1. rhombohedral Zr₅SiN₈ (space group #166), at 10 GPa: DFT (LDA) (remark: doubtful) mh* (harmonic average over directions) 0.580 m_0